Relaxed structures from a DFT study of Ge on Y's site next to Ge on Y's site in Y2O3 (Ia-3)

They can include metastable forms and reference structures, such as a clean host or a free molecule. Learned potentials proposed many of the starting structures, and made any amorphous part.

A periodic cell (Ge2O96Y62, charge -2), relaxed in DD-r2SCAN (26.7% exact exchange):
160
Lattice="0 -10.5661 -10.5661 10.5661 0 10.5661 -10.5661 -10.5661 0" pbc="T T T"
O -1.696 -11.828 -9.395
O -4.156 -14.25 -9.287
O -6.56 -16.934 -8.964
Y -0.358 -10.56 -7.961
Y -7.957 -18.486 -7.933
Y -4.95 -15.858 -7.907
Y -2.658 -13.201 -7.919
O -6.563 -14.689 -6.87
O -4.031 -11.709 -6.871
O 1.205 -9.409 -6.894
O -1.151 -12.178 -6.555
O -4.103 -17.451 -6.534
O -9.062 -17.056 -6.431
O -3.7 -14.579 -6.413
O -1.643 -9.28 -6.432
O -6.813 -19.054 -6.251
Y -5.297 -13.209 -5.618
Y -0.007 -7.923 -5.626
Y 2.668 -10.196 -5.371
Y -2.626 -16.189 -5.292
Y -7.938 -15.522 -5.273
Y -2.637 -10.91 -5.289
Y 0.055 -13.167 -4.969
Y -5.312 -18.455 -4.914
O -1.542 -14.58 -4.169
O -3.666 -19.866 -4.128
O 1.574 -11.803 -4.081
O -3.674 -9.303 -4.112
O -1.142 -17.454 -4.027
O -6.89 -17.06 -4.046
O -6.437 -14.24 -4.009
O -4.114 -12.177 -4.029
O 1.156 -8.969 -4.028
O -1.166 -6.88 -3.997
O -3.989 -16.971 -3.661
O -9.312 -14.697 -3.679
O 1.29 -14.684 -3.701
O -1.252 -11.726 -3.706
O 4.026 -9.441 -3.655
Y -2.63 -18.494 -2.651
Y -0.319 -15.858 -2.658
Y -2.612 -13.224 -2.681
Y 2.662 -13.181 -2.665
Y 0.352 -10.563 -2.651
Y 2.644 -7.938 -2.659
Y -5.622 -15.833 -2.618
Y -7.92 -13.211 -2.613
Y -4.93 -10.587 -2.639
Y 5.634 -10.557 -2.647
Y -2.645 -7.926 -2.62
Y -0.348 -5.272 -2.611
O -1.268 -19.989 -1.608
O 1.281 -17.023 -1.623
O -3.977 -14.681 -1.607
O -6.532 -11.753 -1.622
O 4.024 -11.721 -1.596
O -1.283 -9.418 -1.595
O 1.256 -6.476 -1.619
O -1.128 -14.262 -1.29
O -9.401 -12.191 -1.319
O 1.169 -12.174 -1.265
O -4.142 -8.973 -1.25
O 6.441 -8.955 -1.273
O 4.136 -6.904 -1.271
O -1.193 -3.66 -1.263
O -1.579 -17.127 -1.172
O 3.67 -14.571 -1.153
O -3.609 -11.846 -1.23
O 6.874 -11.831 -1.167
O 1.598 -9.311 -1.155
O -6.851 -14.578 -1.129
O -1.609 -6.546 -1.134
Y 0.021 -18.519 -0.346
Y -5.222 -13.169 -0.335
Y 5.278 -13.21 -0.341
Y -0.005 -7.941 -0.341
Y 2.632 -16.19 0.006
Y -2.626 -15.523 -0.021
Y 2.641 -10.914 -0.002
Y -2.677 -10.25 0.001
Y 7.914 -10.217 0
Y 2.621 -5.629 -0.017
Y -2.637 -4.922 0.03
Y -7.839 -10.867 0.087
Y 0.006 -13.208 0.331
Y 5.273 -7.926 0.338
Y 0.033 -2.587 0.345
Y -5.328 -7.925 0.361
O 1.331 -4.2 0.898
O -7.07 -9.048 0.963
O -1.599 -11.842 1.145
O -5.71 -11.612 1.105
O 6.879 -6.557 1.142
O 1.092 -17.388 1.249
O 1.6 -14.563 1.156
O 3.677 -9.303 1.158
O -3.681 -6.554 1.178
O -4.119 -14.288 1.256
O 4.124 -12.166 1.269
O -1.183 -8.981 1.264
O 9.373 -8.937 1.253
O 1.157 -6.963 1.284
O 1.133 -0.927 1.388
O -1.274 -14.689 1.573
O 1.264 -11.717 1.6
O 6.532 -9.407 1.601
O 4.011 -6.442 1.608
O -4.019 -9.446 1.651
O -1.323 -4.118 1.662
Y 0.321 -15.835 2.647
Y -2.655 -13.22 2.61
Y 2.638 -13.211 2.647
Ge -5.324 -10.576 2.558
Y -0.353 -10.569 2.635
Y 4.934 -10.567 2.644
Y 2.644 -7.925 2.643
Y 7.914 -7.924 2.642
Y 5.628 -5.294 2.624
Y 0.374 -5.249 2.575
Y -2.64 -7.913 2.653
Ge 2.826 -2.774 3.011
O -4.026 -11.744 3.596
O 1.267 -9.415 3.677
O -1.247 -6.437 3.668
O 9.259 -6.425 3.678
O 4.035 -4.181 3.749
O 1.15 -14.214 4.016
O -1.174 -12.172 4.005
O 4.132 -8.969 4.022
O 6.42 -6.884 4.018
O 1.323 -3.625 3.955
O 3.675 -11.83 4.122
O -1.593 -9.3 4.126
O 1.612 -6.533 4.126
O 6.89 -4.021 4.117
O 3.409 -1.629 4.372
Y 0.013 -7.916 4.924
Y 5.29 -2.647 4.955
Y -2.653 -10.904 5.263
Y 2.64 -10.224 5.286
Y 7.919 -5.629 5.291
Y 2.667 -4.973 5.323
Y -0.004 -13.205 5.631
Y 5.29 -7.937 5.636
O 1.604 -11.838 6.423
O 8.954 -4.015 6.445
O 1.171 -8.958 6.539
O 3.692 -6.575 6.454
O 6.439 -1.592 6.527
O 4.169 -3.71 6.581
O -1.28 -11.716 6.867
O 4.028 -9.428 6.881
O 6.55 -6.448 6.893
Y 0.363 -10.582 7.932
Y 4.951 -5.29 7.948
Y 7.926 -2.636 7.932
Y 2.66 -7.958 7.951
O 6.548 -4.123 8.977
O 4.138 -6.868 9.3
O 1.603 -9.333 9.37

A periodic cell (Ge2O96Y62, charge +2), relaxed in r2SCAN:
160
Lattice="0 -10.6089 -10.6089 10.6089 0 10.6089 -10.6089 -10.6089 0" pbc="T T T"
O -1.501 -11.867 -9.454
O -4.138 -14.321 -9.338
O -6.583 -17.152 -8.988
Y -7.971 -18.652 -8.023
Y -4.968 -15.915 -7.964
Y -2.629 -13.261 -7.972
Y -0.327 -10.569 -7.974
O -6.2 -20.022 -6.885
O -6.579 -14.76 -6.921
O -4.019 -11.77 -6.915
O 1.331 -9.511 -6.914
O -4.17 -17.522 -6.577
O -1.125 -12.196 -6.604
O -8.941 -17.252 -6.499
O -3.691 -14.635 -6.478
O -1.572 -9.355 -6.489
Y -5.312 -13.254 -5.655
Y 0.027 -7.972 -5.64
Y -2.655 -16.237 -5.298
Y -7.944 -15.579 -5.31
Y -2.654 -10.955 -5.307
Y 2.669 -10.356 -5.291
Y -5.257 -18.568 -4.956
Y -0.001 -13.248 -4.957
O -6.89 -17.203 -4.172
O -3.683 -19.923 -4.126
O -1.625 -14.628 -4.131
O 1.576 -11.88 -4.102
O -3.716 -9.352 -4.11
O -1.167 -17.503 -4.023
O -6.482 -14.283 -4.019
O -4.195 -12.191 -4.003
O 1.171 -9.013 -4.027
O -1.149 -6.927 -4.036
O 4.052 -9.445 -3.773
O -4.049 -17.077 -3.698
O -9.324 -14.754 -3.692
O 1.268 -14.764 -3.707
O -1.299 -11.766 -3.695
Y 2.657 -7.955 -2.66
Y -2.652 -18.552 -2.635
Y -5.654 -15.871 -2.639
Y -0.344 -15.91 -2.646
Y -8.039 -13.255 -2.629
Y -2.683 -13.255 -2.646
Y 2.646 -13.272 -2.642
Y -4.975 -10.557 -2.638
Y 0.34 -10.612 -2.639
Y 5.648 -10.614 -2.648
Y -2.636 -7.953 -2.649
Y -0.34 -5.311 -2.648
O -1.26 -20.049 -1.605
O 1.272 -17.143 -1.599
O -4.068 -14.702 -1.565
O 4.028 -11.769 -1.619
O -1.29 -9.474 -1.583
O 1.286 -6.461 -1.605
O -9.662 -12.36 -1.487
O -1.181 -14.302 -1.269
O 1.159 -12.23 -1.261
O 6.465 -9.006 -1.272
O 4.145 -6.875 -1.276
O -1.185 -3.738 -1.26
O 3.689 -14.66 -1.152
O -3.798 -11.868 -1.151
O 6.92 -11.89 -1.153
O 1.608 -9.332 -1.157
O -4.132 -9.001 -1.245
O -1.599 -6.597 -1.16
O -1.602 -17.185 -1.135
O -6.9 -14.541 -1.117
O -6.854 -11.509 -1.132
Y -0.023 -18.582 -0.34
Y 5.302 -13.272 -0.346
Y 0.002 -7.954 -0.331
Y -5.323 -13.179 -0.218
Y 2.651 -16.286 0
Y -2.672 -15.562 -0.001
Y 2.648 -10.958 0.004
Ge -7.977 -10.618 -0.023
Y -2.66 -10.285 -0.008
Y 7.96 -10.273 -0.002
Y 2.658 -5.618 0.006
Y -2.649 -4.98 0.003
Y -0.002 -13.27 0.348
Y -5.339 -7.983 0.321
Y 5.299 -7.954 0.341
Y 0.037 -2.643 0.257
O -7.11 -9.344 0.871
O -1.636 -11.89 1.147
O 1.596 -14.672 1.153
O 3.692 -9.332 1.159
O -3.714 -6.645 1.152
O 6.911 -6.577 1.164
O 1.65 -3.946 1.173
O 1.603 -0.89 1.182
O 1.175 -17.584 1.278
O -4.178 -14.298 1.284
O 4.137 -12.226 1.269
O -1.238 -9.006 1.28
O 9.45 -8.994 1.282
O 1.153 -6.876 1.271
O -1.298 -14.751 1.631
O 1.254 -11.775 1.62
O 6.587 -9.455 1.604
O 4.027 -6.458 1.605
O -1.262 -4.138 1.592
O -6.043 -11.911 1.688
O -4.207 -9.596 1.712
Y -2.658 -13.276 2.636
Y 2.647 -13.268 2.647
Y 4.958 -10.611 2.644
Y 2.647 -7.944 2.647
Y 0.362 -5.251 2.644
Y 0.353 -15.941 2.652
Ge -5.323 -10.634 2.704
Y -0.364 -10.605 2.656
Y 7.953 -7.954 2.652
Y -2.652 -7.933 2.692
Y 5.648 -5.316 2.658
Y 2.754 -2.568 2.678
O 4.03 -4.134 3.645
O -4.147 -11.598 3.68
O 1.255 -9.433 3.689
O -1.289 -6.451 3.686
O 9.352 -6.479 3.705
O 1.148 -14.337 4.026
O -1.221 -12.21 4.022
O 4.141 -8.995 4.028
O 6.471 -6.912 4.039
O 1.199 -3.615 4
O 3.694 -11.883 4.128
O 1.599 -6.549 4.142
O 6.917 -3.996 4.145
O -1.615 -9.319 4.157
O 3.568 -1.459 4.365
Y 0.005 -7.934 4.967
Y 5.273 -2.664 5.003
Y -2.652 -10.919 5.334
Y 2.64 -10.266 5.279
Y 7.968 -5.647 5.304
Y 2.65 -4.94 5.287
Y -0.01 -13.274 5.631
Y 5.305 -7.958 5.641
O 1.613 -11.887 6.417
O 3.682 -6.602 6.463
O 9.01 -4.038 6.467
O 1.16 -8.99 6.599
O 4.151 -3.731 6.588
O 6.471 -1.597 6.571
O -1.296 -11.77 6.88
O 4.017 -9.485 6.924
O 6.585 -6.476 6.91
Y 0.307 -10.657 7.92
Y 2.668 -7.965 7.93
Y 4.969 -5.316 7.961
Y 7.96 -2.667 7.961
O 6.576 -4.154 9
O 4.148 -6.934 9.333
O 1.647 -9.526 9.527

A periodic cell (Ge2O96Y62), relaxed in r2SCAN:
160
Lattice="0 -10.6089 -10.6089 10.6089 0 10.6089 -10.6089 -10.6089 0" pbc="T T T"
O -1.686 -11.863 -9.425
O -4.169 -14.292 -9.335
O -6.584 -17.022 -8.973
Y -7.961 -18.595 -8.039
Y -4.965 -15.884 -7.955
Y -2.665 -13.243 -7.953
Y -0.341 -10.61 -7.984
O -6.184 -20.07 -6.87
O -6.589 -14.734 -6.909
O -4.044 -11.747 -6.887
O 1.324 -9.445 -6.914
O -4.164 -17.527 -6.59
O -1.152 -12.223 -6.578
O -8.978 -17.194 -6.479
O -3.718 -14.633 -6.441
O -1.602 -9.32 -6.445
Y -5.317 -13.25 -5.637
Y 0.025 -7.963 -5.647
Y 2.655 -10.4 -5.39
Y -2.648 -16.245 -5.307
Y -7.954 -15.569 -5.306
Y -2.646 -10.948 -5.3
Y -5.251 -18.594 -4.99
Y 0.019 -13.258 -4.992
O -6.883 -17.229 -4.209
O -1.59 -14.643 -4.161
O -3.68 -19.935 -4.139
O 1.592 -11.894 -4.135
O -3.691 -9.337 -4.117
O 1.176 -9.051 -4.066
O -1.161 -17.518 -4.029
O -6.461 -14.323 -4.024
O -4.148 -12.215 -4.018
O -1.147 -6.911 -4.021
O 4.041 -9.494 -3.848
O -4.039 -17.103 -3.721
O -9.333 -14.753 -3.694
O 1.27 -14.76 -3.709
O -1.264 -11.791 -3.711
Y -5.645 -15.918 -2.652
Y -2.648 -13.269 -2.665
Y 0.347 -10.622 -2.666
Y 5.64 -10.609 -2.666
Y 2.66 -7.993 -2.709
Y -2.643 -18.567 -2.64
Y -0.34 -15.919 -2.649
Y -7.951 -13.262 -2.615
Y 2.645 -13.267 -2.646
Y -4.962 -10.62 -2.631
Y -2.644 -7.95 -2.642
Y -0.336 -5.29 -2.625
O 1.281 -6.524 -1.664
O -1.28 -20.064 -1.608
O 1.277 -17.077 -1.603
O -4.035 -14.742 -1.592
O -6.558 -11.795 -1.553
O 4.017 -11.75 -1.625
O -1.286 -9.478 -1.602
O -1.161 -14.315 -1.271
O -9.437 -12.225 -1.315
O 1.153 -12.229 -1.271
O 6.447 -9.002 -1.289
O 4.155 -6.949 -1.325
O -1.193 -3.669 -1.276
O -1.606 -17.191 -1.155
O -3.667 -11.898 -1.169
O 6.894 -11.87 -1.187
O 1.617 -9.354 -1.191
O -4.14 -9.007 -1.23
O -6.874 -14.64 -1.134
O 3.687 -14.627 -1.148
O -1.599 -6.576 -1.142
Y 0.009 -7.975 -0.358
Y 0.008 -18.593 -0.344
Y 5.3 -13.252 -0.347
Y -5.282 -13.223 -0.289
Y 2.646 -16.249 0.005
Y -2.656 -15.578 -0.004
Y 2.644 -10.953 0.001
Y -2.669 -10.277 -0.011
Y 7.943 -10.261 0.004
Y 2.633 -5.666 -0.036
Y -2.64 -4.935 0.017
Y -7.92 -10.897 0.08
Y -0.008 -13.258 0.345
Y 5.292 -7.959 0.336
Y -5.342 -7.913 0.33
Y 0.029 -2.604 0.345
O -7.061 -9.087 0.942
O 1.329 -4.233 0.878
O 1.588 -14.637 1.159
O -1.632 -11.88 1.162
O 3.689 -9.337 1.158
O -3.69 -6.579 1.168
O 6.908 -6.581 1.158
O 1.158 -17.528 1.283
O -4.16 -14.315 1.29
O 4.132 -12.213 1.27
O -5.906 -11.603 1.342
O -1.219 -9.01 1.266
O 9.428 -8.977 1.274
O 1.156 -7.004 1.278
O 1.166 -0.972 1.441
O -1.297 -14.739 1.623
O 1.252 -11.761 1.61
O 6.565 -9.439 1.609
O 4.026 -6.464 1.599
O -4.115 -9.472 1.747
O -1.333 -4.132 1.665
Y -2.667 -13.271 2.622
Ge -5.276 -10.554 2.609
Y 0.371 -5.273 2.572
Y 5.644 -5.328 2.647
Y 0.346 -15.917 2.662
Y 2.645 -13.254 2.654
Y -0.364 -10.598 2.653
Y 4.954 -10.605 2.656
Y 2.652 -7.957 2.653
Y 7.958 -7.961 2.66
Y -2.625 -7.899 2.663
Ge 2.838 -2.848 2.946
O -4.19 -11.608 3.615
O 1.263 -9.453 3.699
O 9.339 -6.457 3.701
O -1.272 -6.445 3.692
O 4.055 -4.238 3.79
O 1.146 -14.299 4.03
O -1.23 -12.207 4.027
O 4.151 -9 4.041
O 6.468 -6.9 4.041
O 1.313 -3.647 3.961
O 3.683 -11.878 4.14
O -1.617 -9.317 4.147
O 1.603 -6.566 4.139
O 6.918 -3.983 4.15
O 3.473 -1.622 4.253
Y 0.011 -7.941 4.959
Y 5.276 -2.681 4.998
Y -2.647 -10.925 5.32
Y 2.65 -10.26 5.309
Y 7.971 -5.643 5.311
Y 2.653 -5.007 5.345
Y -0.001 -13.258 5.653
Y 5.314 -7.964 5.661
O 1.614 -11.887 6.454
O 3.708 -6.6 6.484
O 9.005 -4.025 6.468
O 6.466 -1.588 6.537
O 1.171 -8.986 6.575
O 4.159 -3.706 6.613
O -1.284 -11.751 6.895
O 4.038 -9.465 6.928
O 6.592 -6.463 6.921
Y 0.361 -10.618 7.964
Y 2.661 -7.978 7.982
Y 4.976 -5.302 7.971
Y 7.96 -2.647 7.96
O 6.575 -4.132 9.005
O 4.154 -6.877 9.336
O 1.595 -9.356 9.423

A periodic cell (Ge2O96Y62, charge -2), relaxed in r2SCAN:
160
Lattice="0 -10.6089 -10.6089 10.6089 0 10.6089 -10.6089 -10.6089 0" pbc="T T T"
O -1.696 -11.878 -9.435
O -4.173 -14.307 -9.322
O -6.589 -17.003 -9.001
Y -7.986 -18.563 -7.964
Y -2.666 -13.255 -7.952
Y -0.354 -10.605 -7.992
Y -4.97 -15.921 -7.94
O -6.59 -14.751 -6.899
O -4.044 -11.755 -6.9
O 1.215 -9.448 -6.92
O -4.123 -17.523 -6.562
O -1.153 -12.226 -6.583
O -9.092 -17.131 -6.455
O -1.646 -9.316 -6.457
O -3.713 -14.637 -6.438
O -6.814 -19.16 -6.296
Y -5.317 -13.263 -5.641
Y -0.007 -7.954 -5.648
Y 2.676 -10.236 -5.385
Y -2.637 -16.254 -5.314
Y -7.97 -15.583 -5.295
Y -2.647 -10.953 -5.312
Y 0.051 -13.223 -4.986
Y -5.331 -18.531 -4.933
O -1.552 -14.638 -4.185
O -3.682 -19.945 -4.146
O -6.92 -17.135 -4.07
O 1.579 -11.854 -4.099
O -3.688 -9.338 -4.134
O -1.146 -17.525 -4.041
O -6.461 -14.299 -4.024
O -4.132 -12.226 -4.044
O 1.16 -9.003 -4.041
O -1.168 -6.908 -4.012
O -4.004 -17.039 -3.676
O -9.348 -14.759 -3.695
O 1.295 -14.745 -3.71
O -1.261 -11.77 -3.718
O 4.039 -9.477 -3.667
Y -2.64 -18.57 -2.662
Y -0.322 -15.922 -2.668
Y -2.625 -13.276 -2.69
Y 2.672 -13.235 -2.674
Y -4.951 -10.629 -2.653
Y 0.352 -10.606 -2.66
Y 5.656 -10.6 -2.657
Y 2.655 -7.968 -2.666
Y -5.645 -15.899 -2.631
Y -7.953 -13.264 -2.626
Y -2.656 -7.957 -2.634
Y -0.349 -5.293 -2.624
O -1.274 -20.072 -1.614
O 1.286 -17.089 -1.629
O -3.992 -14.745 -1.616
O -6.561 -11.798 -1.638
O 4.038 -11.765 -1.601
O -1.289 -9.455 -1.604
O 1.263 -6.495 -1.623
O -1.132 -14.318 -1.295
O -9.441 -12.239 -1.324
O 1.171 -12.222 -1.27
O -4.161 -9.008 -1.263
O 6.466 -8.991 -1.279
O 4.156 -6.931 -1.278
O -1.192 -3.676 -1.27
O -1.587 -17.198 -1.173
O 3.685 -14.628 -1.155
O -3.628 -11.894 -1.23
O 6.903 -11.881 -1.167
O 1.604 -9.345 -1.157
O -6.882 -14.635 -1.133
O -1.616 -6.574 -1.138
Y 0.021 -18.592 -0.347
Y 5.3 -13.263 -0.341
Y -5.246 -13.226 -0.342
Y -0.005 -7.971 -0.341
Y 2.643 -16.254 0.006
Y -2.637 -15.585 -0.019
Y 2.651 -10.957 -0.001
Y -2.684 -10.288 -0.003
Y 7.948 -10.26 0.001
Y 2.633 -5.65 -0.014
Y -2.648 -4.943 0.03
Y -7.871 -10.913 0.082
Y 0.005 -13.261 0.334
Y 5.295 -7.958 0.339
Y 0.036 -2.6 0.346
Y -5.347 -7.956 0.359
O 1.355 -4.203 0.918
O -7.091 -9.091 0.974
O -1.607 -11.89 1.147
O -5.781 -11.685 1.107
O 6.909 -6.586 1.145
O 1.607 -14.62 1.159
O 3.692 -9.338 1.16
O -3.695 -6.58 1.18
O 1.097 -17.46 1.256
O -4.139 -14.343 1.261
O 4.143 -12.215 1.277
O -1.184 -9.016 1.271
O 9.417 -8.976 1.261
O 1.16 -6.986 1.29
O 1.153 -0.945 1.406
O -1.281 -14.751 1.582
O 1.271 -11.762 1.608
O -4.035 -9.481 1.64
O 6.563 -9.448 1.607
O 4.026 -6.466 1.613
O -1.326 -4.137 1.666
Y -2.668 -13.271 2.623
Ge -5.373 -10.616 2.562
Y -0.354 -10.612 2.646
Y 0.376 -5.269 2.591
Y 5.652 -5.315 2.636
Y 0.323 -15.9 2.657
Y 2.648 -13.264 2.658
Y 4.956 -10.61 2.654
Y 2.655 -7.956 2.653
Y 7.949 -7.958 2.653
Y -2.653 -7.946 2.663
Ge 2.826 -2.772 3.012
O -4.038 -11.797 3.629
O 1.274 -9.455 3.691
O -1.256 -6.462 3.682
O 9.298 -6.45 3.693
O 4.053 -4.202 3.763
O 1.154 -14.273 4.03
O -1.173 -12.222 4.02
O 4.15 -9.006 4.036
O 6.446 -6.914 4.031
O 1.308 -3.644 3.981
O 3.69 -11.88 4.141
O -1.602 -9.336 4.144
O 1.619 -6.563 4.145
O 6.921 -4.039 4.134
O 3.438 -1.61 4.385
Y 0.012 -7.949 4.944
Y 5.311 -2.656 4.974
Y -2.665 -10.95 5.286
Y 2.65 -10.266 5.306
Y 7.951 -5.651 5.311
Y 2.676 -4.99 5.342
Y -0.004 -13.259 5.653
Y 5.311 -7.967 5.656
O 1.61 -11.887 6.447
O 3.706 -6.602 6.477
O 8.99 -4.03 6.469
O 1.173 -8.994 6.567
O 4.183 -3.722 6.61
O 6.463 -1.6 6.561
O -1.286 -11.762 6.897
O 4.042 -9.466 6.908
O 6.578 -6.471 6.92
Y 0.364 -10.624 7.963
Y 2.669 -7.987 7.981
Y 4.971 -5.31 7.979
Y 7.959 -2.647 7.965
O 6.577 -4.142 9.013
O 4.154 -6.896 9.334
O 1.611 -9.367 9.412
